DFT results

According to GGA-PBE, trigonal MgZnPI (space group No. 156) (at 2 GPa) has a harmonic mean of the directional hole effective masses of 0.536 m_e. According to r²SCAN, rhombohedral ZrTa4C5 (space group No. 166) (+0.8% uniaxial strain along [0001]) has a mean strain normal to the load axis of -0.214 %. At the GGA-PBE level, a sheet of NbO2 shows a work function Φ of 7.0 eV. According to LDA, monoclinic ordered Sc0.6Al0.4N (space group No. 12) (-4.5% biaxial strain in the (100) plane) (remark: doubtful: the gap is so narrow that the bands may be crossed or inverted) has a computed bandgap of 0.1 eV. At the HSE06@PBE level, a sheet of Sb2S3 shows a CBM depth below vacuum of 3.9 eV. According to LDA, CoNi2Ru (space group P3m1) has a net magnetic moment μ of 0.6 Bohr magnetons per atom. At the HSE06@PBE level, cubic HfSiO4 (space group No. 216) (-2.25% biaxial strain in the (001) plane, other dimensions held) shows a computed min. direct gap of 6.428 eV. According to GGA-PBE, SnSi6C7 (space group I-4m2) (+1% biaxial strain in the (001) plane) has a strain along the (001) plane normal of -0.707 %. According to MACE-MPA-0 (machine-learned potential), orthorhombic MgNb2O6 (space group No. 65) has a K0 of 154 GPa. At the WC level, Ga3AlP3As (space group Cm) (-1.5% uniaxial strain along [010]) shows a computed min. direct gap of 1.371 eV. According to rev-vdW-DF2, rhombohedral CdCl2 (space group No. 166) (-1.5% biaxial strain in the (0001) plane) (remark: without LO-TO splitting) has an ω_max(Γ) of 228 1/cm. At the GGA-PBE level, trigonal NaAsSeTe (space group No. 156) shows a me* of 0.30 m_e. At the LAK level, trigonal ordered In0.5Al0.5N (space group No. 156) (+0.5% biaxial strain in the (0001) plane) shows a me* of 0.19 m_e. At the r²SCAN level, rhombohedral Hf3Nb2N5 (space group No. 166) (+1% uniaxial strain along [1-100]) shows a c of 38.72 Å, a theoretical density of 11.70 g/cc, a mean nearest-neighbour distance of 2.229 Å, a smallest first-neighbour distance of niobium of 2.232 Å, a longest Nb–X distance (X = first-shell neighbor) of 2.240 Å and a mean strain normal to the load axis of -0.294 %. According to GGA-PBEsol, tetragonal In (space group No. 139) has a density of states within about 0.2 eV of the Fermi energy of 0.439 states/eV per atom and an average Fermi velocity of 15.31 10⁵ m/s. According to GGA-PBEsol, PbSn4SeTe4 (space group I4/mmm) (+1% biaxial strain in the (001) plane) has a strain along the (001) plane normal of -0.098 %.